DFT results

unsupported (001) nanosheet comprising 6 cationic layers of orthorhombic Pca21-Hf₀.₅Zr₀.₅O₂, polar axis c, Hf and Zr in alternate planes, with 2 NH3 taken up on each face per 26 Å² cell, faces named by its polarization as cut
functional: HSE06 on r2SCAN+rVV10 geometries
remark: not checked against measurements
total energy of the corresponding bulk phase relative to the bulk m-phase (P21/c): 67.1 meV per cation

vacuum-separated HfO₂ (101) slab containing 5 cation planes and constructed from the tetragonal structure (space group P42/nmc), indexed on a 3.6 × 3.6 × 5.2 Å cell, with 4 × (O replaced by NH) on each face per 45 Å² cell
functional: PBEsol on r2SCAN+rVV10 geometries
remark: not checked against measurements
total energy of the corresponding bulk phase relative to the bulk m-phase (P21/c): 134.8 meV per cation

unsupported (011) nanosheet comprising 8 cationic layers of orthorhombic Pca21-ZrO₂, polar axis c, with 3 NH3 taken up on each face per 38 Å² cell
functional: LDA on r2SCAN+rVV10 geometries
remark: not checked against measurements
total energy of the corresponding bulk phase relative to the bulk m-phase (P21/c): 40.1 meV per cation